* Ga2NiLa (space group #65), geometry optimized at the r²SCAN level, axis convention a < c < b: r2SCAN + Boltzmann transport with a constant relaxation time (remark: this method missed its lab check on Hall coefficients for a constant mean free path; so anisotropic that a polycrystal's value can lie far from the mean) low-field Hall coefficient R_0 for H ∥ a at T = 295 K -0.362 ×10⁻¹⁰ m³/C, ordinary Hall effect (OHE) coefficient in a weak b-axis magnetic field at 295 K (negative for electrons) 0.970 ×10⁻¹⁰ m³/C, low-field ordinary Hall coeff. (295 K, B ∥ c, n-type negative) 5.41 ×10⁻¹⁰ m³/C, 295 K ordinary Hall coeff. (low field, avg. over directions, − for electrons, + for holes) 2.01 ×10⁻¹⁰ m³/C
* the gas-phase dissociative ionization e⁻ + Ru(OH)3 → Ru(OH)2⁺ + OH + 2 e⁻: r2SCAN-D4//ωB97X-D3(BJ) (remark: not checked against measurements; a ground state's spin is unsure) minimum energy thermochemically required for the reaction at 0 K 11.63 eV
* non-crystalline InGaZnO4, In atom (bonded to 5 O at 2.01 to 2.28 Å), melt-quench model no. 2, without defects: r2SCAN with semicore states (remark: such values missed their lab check, which had only other elements; a learned potential made the glass; the sign means little, as η is near 1) C_Q (e²qQ/h) of ¹¹⁵In -226 MHz
* an isolated pair of neutral In and W atoms, lowest electronic state found: scalar-relativistic r2SCAN energy of the HOMO with the atoms 0.9 Å apart -4.25 eV, energy of the HOMO with the atoms 1 Å apart -4.61 eV, energy of the HOMO with the atoms 1.1 Å apart -4.76 eV, energy of the HOMO with the atoms 1.2 Å apart -4.60 eV, energy of the HOMO with the atoms 1.3 Å apart -4.70 eV, energy of the HOMO with the atoms 1.4 Å apart -4.74 eV